Computed values

## orthorhombic nickel silicide (NiSi) (Pnma), Br_i, most stable site, Br takes a site of Si and pushes that atom out, Br next to 6 Ni and 3 Si, one Si atom moved from its own site to a site of Ni, host Ni displaced off the lattice sites
r2SCAN meta-GGA results
closest Br-Ni contact: 2.41 angstrom
closest Br-Si contact: 2.70 angstrom
off-centre distance of bromine from the closest ideal silicon site (vacated): 0.12 angstrom